Calculations on the reaction Zr-O + H2 → Zr-H + H-O of one molecule with one Zr-O bond in Zr2Al2O7 with an amorphous structure (representative Zr–O bond of 2.16 Å, attacked Zr 6-coordinated by O, leaving O bonded to 1 Al and 2 Zr at 117° and 125° to the bond, reactant complex with the molecule alongside) with r2SCAN+rVV10 (remark: a learned potential made the glass) yield a distance between the attacked Zr and the leaving O of 2.17 Å, a Zr–H attack distance (target atom to the attacking atom of the molecule) of 2.30 Å, a d(H_attacking–H_transferred) of 0.75 Å and an internuclear distance r from the migrating H to the leaving-group O of 3.31 Å. Calculations on a C atom (in a molecule with no bond to the surface; bonded to 3 H and C; one of 4 alike) of intact adsorbed Hf(NEtMe)4 on α-cristobalite SiO2 (101) with a trimethylsiloxy grafting density of 2.4 nm⁻² and a surface OH density of 2.4 nm⁻² (θ = 0.61 nm⁻²) with r2SCAN on r2SCAN+rVV10 geometries (remark: one of several forms of this termination) yield a ground-state partial charge on C from Bader analysis of 0.01 e, a q_Bader(C) with the core hole (hole charge included) of -1.13 e, a number of electrons gained by the adsorbate on core-hole formation from Bader analysis, which overestimates the charge transfer of 0.04 and a range (max − min) of C 1s shifts over like atoms in the initial-state approximation of 0.08 eV. With ωB97M-V//r2SCAN+rVV10, we obtain for SiH3(NMe2) adsorbed on fluorinated hexagonal La2O3(0001), with 15.0 F per nm² (not dissociated, surface concentration 0.83E14 cm-2) (remark: not checked against measurements; one of several forms of this termination; the surface is metastable, as it has a lower form) an energy of adsorption, negative when adsorption is favorable of -1.05 eV. With r2SCAN, we obtain for vacancy-mediated migration of calcium in ditantalum nitride (P-31m, #162) (on the Ta sublattice, in a pair with one Ta vacancy) (remark: not checked against measurements; activation energies built on it missed their lab check) an activation energy for migration within the (001) plane of 3.90 eV, an Em (3D), upper bound of 4.45 eV and an E_saddle,max (solute hops) − E_min (solute–vacancy pair) of 2.07 eV. With HSE06 on r2SCAN geometries, we obtain for a Zn atom (bonded to 4 O at 1.94 to 2.05 Å) (the higher in coupling of 2 such) in amorphous Ga-Zn oxide (Ga:Zn = 1:5) (defect-free, quenched sample 6) (remark: such values missed their lab check; a learned potential made the glass; the sign means little, as η is near 1) a zinc-67 quadrupolar coupling C_Q of 22.0 MHz. Calculations on the reaction GeCl2(g) → GeCl2* (addition to dangling bonds; the Ge atom bridges the two sites) at the two atoms of one dimer (bare Ge and bare Ge) on Ge(001)-(2×1):Cl surface, apart from the reacting sites (slab model with a 2.56 nm² lateral cell) with r2SCAN+rVV10 yield a change in the product's energy relative to the separated reactants on including ZPE of 0.05 eV. With optB88-vdW//rev-vdW-DF2, we obtain for the RuH2(PF3)4* → RuH(PF3)4* + H* step on RuAl(100) with Al termination and 13.6 H per nm² preadsorbed (slab area 1.61 × 10⁻¹⁴ cm² per cell) (remark: the same calculation in rev-vdW-DF2 missed its lab check on clean surfaces' barriers; any barrier to entering the layer is left out; only an estimate, as no saddle converged) a transition-state energy relative to the gas-phase reactant of -1.78 eV. Calculations on an ordered monolayer of the phosphonic acid C11H26NO3P (R-PO(OH)2 → RPO3H* + ½ H2, R = 11-aminoundecyl) on clean NiAl(110) (molecules packed at 4.33 per nm², 1 to a cell) with optB88-vdW on rev-vdW-DF2 geometries (remark: not checked against measurements; noisy by about 0.05 eV) yield a substrate workfunction (WF) before SAM deposition of 4.92 eV. Calculations on Ti_Ga in CuAu-type InGaAs2 (μ_tot(q = +1) = 0 μB, μ_tot(q = 0) = 1 μB) with HSE06 (remark: such energies were too low in their lab check) yield a vertical optical emission energy, conduction band to defect, charge +1 before capture of 0.28 eV, an E_abs for electron photoemission to the conduction band from q = 0 (vertical) of 0.60 eV and an optical ionization energy (vertical) for hole detrapping from charge +1 of 0.35 eV. With r2SCAN+rVV10, we obtain for the reaction O-H* + (O)2Ti(OiPr)2* → (O)3Ti(OiPr)* + iPrOH (later ligand exchange; following O-H* + Ti(OiPr)4 → O-Ti(OiPr)3* + iPrOH and then O-H* + O-Ti(OiPr)3* → (O)2Ti(OiPr)2* + iPrOH; the grafted Ti is bonded to two O and one OH of the surface) on hydroxylated α-Al2O3(0001) (15.3 bridging OH nm⁻²) (simulation box cross-sectional area: 1.37 nm2) a top of the slab's occupied states referenced to vacuum before the step of -5.80 eV, an energy of the slab's lowest unoccupied state relative to the vacuum level before reaction of -1.58 eV and an outward dipole change Δμ per cell (TS − initial surface) of 0.19 e Å. With rev-vdW-DF2, we obtain for the reaction Cu(acac)* → Cu* + acac* on Al/Cu-terminated θ-CuAl2(101) (acac: acetylacetonate) (remark: this method puts whole depositions too far uphill) a reaction energy with each species adsorbed separately of -0.21 eV. Calculations on the band of the rock of CH3 bonded to C (the lower in wavenumber of 2 such; 2 modes per cell) at the reacting site after the step Si-H* + Hf(MeCp)2Me(OMe) → Si-Hf(MeCp)2(OMe)* + CH4 on H/Si(100)-(2×1) at 1 ML coverage (one H on each dimerized Si) (computational cell 1.2 nm² in area) with PBEsol (remark: the product may have lower forms) yield an ω_harm (intensity-weighted mean) of 952 1/cm. Calculations on a supported Rh_5 cluster on θ-TaN(0001) terminated by a complete NH layer at the next N positions with PBEsol (remark: an idealized termination; the same calculation in r2SCAN+rVV10 missed its lab check; reactions weren't searched for, so a lower one may exist) yield a ΔE (surface-bond-breaking vs lowest-energy intact configuration) of -1.56 eV. With optB86b-vdW, we obtain for a bilayer of GaSe-type Ga2SSe (S-Ga-Ga-Se from the bottom) on GaSe midway between AbbA BaaB and AbbA CbbC stacking (stacking notation starts at the bottom, capitals mark anions, common in-plane lattice imposed on the layers) (remark: not checked against measurements; sensitive to the choice of valence shells) a relative energy with respect to AbbA BaaB stacking of 12.92 meV per unit cell and a vertical distance between the nearest atomic planes of adjacent layers of 3.282 Å. Calculations on an O atom (bonded to 1 In and 2 Ga; 3.86 Å from the defect) at interstitial H (charge -1; as H on metal; nearest metals Ga at 1.5 Å, Ga at 2.7 Å, Ga at 2.9 Å, In at 3.2 Å and Ga at 3.3 Å) in amorphous In-Ga-O with In:Ga = 1:5 with LAK on r2SCAN geometries (remark: such values missed their lab check; a learned potential made the glass; usually not the lowest form at this charge; includes a lasting rearrangement of the glass) yield a ¹⁷O quadrupole coupling constant (C_Q) of 3.70 MHz. Calculations on Ir_Al in Al3 Ru2 (I4/mmm, #139) (energetically preferred site among the inequivalent ones) with r2SCAN yield a partial charge on iridium from Bader analysis of -2.20 e, an Ir magnetic moment of 0 μ_B, a relaxation volume of 1.1 Å^3, a nearest Ir–Al separation of 2.56 Å and a nearest Ir–Ru separation of 2.64 Å. With LAK on r2SCAN geometries, we obtain for an In atom (bonded to 7 O; to 6 O without the defect; 3.43 Å from the defect) at interstitial H (charge -1; as a hydroxyl; nearest metals Ga at 2.3 Å, In at 2.6 Å, In at 2.8 Å, Ga at 3.0 Å and In at 3.3 Å) in amorphous In-Ga-O with In:Ga = 3:1 (remark: such values missed their lab check, which had only other elements; a learned potential made the glass; the structure isn't a minimum in HSE06; it may ionize in a larger cell; metals trap two of the electrons, and in HSE06 such forms are almost never as stable as charge +1; includes a lasting rearrangement of the glass) a C_Q(¹¹⁵In) of -292 MHz. With r2SCAN+rVV10 on rev-vdW-DF2 geometries, we obtain for an ordered monolayer of the sulfonic acid C10H5F17O3S (R-SO3H → RSO3* + ½ H2, R = 1H,1H,2H,2H-perfluorodecyl) on bare Ag(111) (remark: not checked against measurements; a small difference, which magnifies errors) a differential reaction energy per molecule from 2.32 to 2.78 molecules/nm² (negative = favorable) of -2.7 eV and a differential reaction energy per molecule from 2.78 to 3.47 molecules/nm² (negative = favorable) of -2.5 eV. Calculations on the aqueous oxidation of the Si-Si bond of Si(AsH2)(SiH3)(OH)-SiH3 (a cluster model of silicon with arsenic) by H2O2 (3 extra explicit H2O, [etchant] = 1 M, multistep oxidation pathway) with ωB97M-V/SMD//B3LYP-D4 (remark: this method missed its lab check) yield a Δ‡G at 25 °C (greatest increase from the reactants or any preceding local minimum) of 93.0 kJ mol⁻¹, a log10 of the Eyring rate constant per bond (s⁻¹) at 25 °C and 1 M etchant of -3.5 and a log_10 of the per-bond second-order Eyring rate constant (M⁻¹ s⁻¹) at 25 °C in the dilute limit of -3.5. Calculations on a single W adatom at a type-A step edge (square microfacet) of Zn(0001) with transition-state theory on PBEsol (remark: the same calculation in r2SCAN+rVV10 missed its lab check on barriers; the adatom is metastable, as it's lower once it enters or rearranges the surface; the adatom is partly embedded, or the surface buckles under it; probably depends on the cell's size; the prefactor is assumed, and may be tenfold off) yield a Γ_edge per path for hops along the step foot at 25 °C of 1.5e-08 s⁻¹, a Γ_edge per path for hops along the step foot at 100 °C of 0.00026 s⁻¹, a Γ_edge per path for hops along the step foot at 250 °C of 19 s⁻¹ and a Γ_edge per path for hops along the step foot at 400 °C of 10000 s⁻¹. With HSE06, we obtain for the (Si_Hf–N_O) defect complex in HZO (Pc, #7) (polar orthorhombic phase, Hf and Zr in alternate (001) planes, charge 0, spin 1/2, on the O site with 2 Hf and 1 Zr at a mean 2.11 Å, about C1 symmetry, nucleus: O with 2 Zr at 2.01 to 2.15 Å and 1 Hf at 2.17 Å, 2.91 Å from the atom with the most spin) (remark: this charge is never the stable one) a principal component of A(¹⁷O) with the smallest absolute value of -3.22 MHz, a ¹⁷O principal hyperfine coupling constant (middle by magnitude) of -3.32 MHz, a principal component of A(¹⁷O) with the largest absolute value of -11.5 MHz and a core contribution to the ¹⁷O Fermi contact term of 2.03 MHz. With r2SCAN+rVV10, we obtain for the reaction O-H* + GaMe3 → O-GaMe2* + CH4 (first ligand exchange) on wurtzite ZnO(10-10) with a hydroxylated surface: terminal OH 3.0 nm⁻², bridging OH 3.0 nm⁻², H2O 3.0 nm⁻² (slab model with a 1.34 nm² lateral cell) (remark: this method missed its lab check on barriers) an activation barrier from the adsorbed state of 0.69 eV, an ETS relative to separated reactants of -0.36 eV, an Ea,rev (from adsorbed products) of 2.03 eV and an effective energy barrier including the desorption step (largest climb from any state to any later state) of 0.69 eV. With r2SCAN+rVV10 with HSE06 band edges, we obtain for interstitial Co in zinc-blende InSb (F-43m) (remark: a lower state may be missing; a further charge may be stable; this method missed its lab check) a most positive thermodynamically stable charge state of 1 e and a lowest charge state that is stable of 0.00 e. With r2SCAN ΔSCF on HSE06 geometries, we obtain for an O atom (bonded to 3 Hf at 1.99 to 2.14 Å; 2.2 Å from the defect's centre; 5.0 Å into the amorphous HfO2 from the other interface) at interstitial H (charge -1; 5.2 Å into the amorphous HfO2 from the interface) in a stack of a-HfO2-coated a-SiO2 (remark: atoms' shifts narrowly missed their lab check; one small model of the interface; includes a wider rearrangement of the stack) a defect-induced shift in the O 1s binding energy of the same atom of -0.19 eV. With LDA, we obtain for perovskite-phase SrHfO3 with 1 tungsten substituted for hafnium and 1 strontium vacancy for every 8 formula units (lowest-energy configuration found, zero stress, space group P1, pseudocubic axes with a ≤ b ≤ c) (remark: not checked against measurements; the cell is polar, so this may be a frozen ferroelectric's response; includes local shifts around the defects) an ionic polarisation using formal charges of 6.2 μC cm⁻². With LAK on r2SCAN geometries, we obtain for a Zn atom (bonded to 4 O; 2.84 Å from the defect) at an O vacancy (charge 0; the missing O was bonded to 1 Ga and 3 Zn; nearest metals Zn at 1.4 Å, Ga at 1.7 Å, Zn at 2.5 Å, Zn at 2.7 Å and Zn at 2.8 Å) in amorphous Ga-Zn-O with Ga:Zn = 1:2 (remark: such values missed their lab check; a learned potential made the glass) a zinc-67 quadrupolar coupling C_Q of -17.9 MHz. With PW6B95-D3(BJ)//ωB97X-D3(BJ), we obtain for the reactant complex of the gas-phase protolysis HfI4 + HN(CH3)2 → Hf(N(CH3)2)I3 + HI (singlet) (remark: not checked against measurements) a ΔH_298 with respect to the isolated reactants of -96.8 kJ mol⁻¹. With HSE06, we obtain for C on N's site next to Ti on Al's site in wurtzite AlN (P63mc) (charge +1, spin 1/2, about C3v symmetry, nucleus: Ti with 3 N at 1.92 Å and 1 C at 1.97 Å, part of the defect, 1.97 Å from the atom with the most spin) (remark: transition-metal guests' couplings missed their lab check; much of the isotropic part may be the PAW potential's error; the orbital term is left out, and may be large) a ⁴⁷Ti isotropic hyperfine coupling constant of -95.9 MHz. Calculations on GaSb (F-43m) with Sn on 3.12% of the Sb sites (5.5×10²⁰ cm⁻³) (periodic array of neutral dopants, at the undoped r2SCAN+rVV10 lattice, site symmetry -43m) with r2SCAN (remark: not checked against measurements) yield an average first-shell distance around tin of 2.596 Å, a displacement of the Sn atom from its ideal lattice site of 0.00 Å and an average first-nearest-neighbor (1NN) distance at the host site prior to substitution of 2.643 Å. Calculations on the second transition state in the aqueous oxidation of the Si-Ge bond of SiH(GeH3)(OH)-GeH3 (a cluster model of SiGe) by H2O2 with HCl (3 further explicit waters, etchant at 1 mol/L, its parts already together, multistep oxidation; at this point: Ge-O forms, Si-Ge breaks, O-O breaks and H transfer) with ωB97M-V/SMD//B3LYP-D4 yield a Wiberg index of the scissile Si–Ge bond to the leaving group of 0.68, a q_IAO(central Si) of 0.90 e and a net atomic charge of the leaving Ge from IAO population analysis of 0.15 e. With rev-vdW-DF2, we obtain for the reaction Al(CH3)3Cl* + Cu* → Al(CH3)2Cl* + Cu(CH3)* on Al/Cu-terminated η2-CuAl(001) (axes b < c < a) an aluminum-carbon distance in the activated complex (bond being broken) of 3.20 Å, a length of the forming C-Cu bond in the transition state of 1.98 Å, a magnitude of the TS imaginary frequency with the slab atoms held fixed of 68 1/cm, a q_Bader(ads) at the TS of -0.88 e and a ZPE difference between transition state and initial state of -0.04 eV. With RPBE ΔSCF on r2SCAN+rVV10 geometries, we obtain for an N atom (in C6H18HfN3; bonded to 2 C and Hf, and to W of the surface) of the adsorbed product of the step Hf(NMe2)4 → Hf(NMe2)3* + NMe2* on W(110)-(2×1) with 0.5 ML of O in threefold hollow sites (θ = 0.88 nm⁻²) (remark: not checked against measurements; the product may have lower forms) a N 1s core-level shift relative to N bonded to 2 C and Hf in gas-phase Hf(NMe2)4 (adsorbate-free surface's work function added) of 0.35 eV.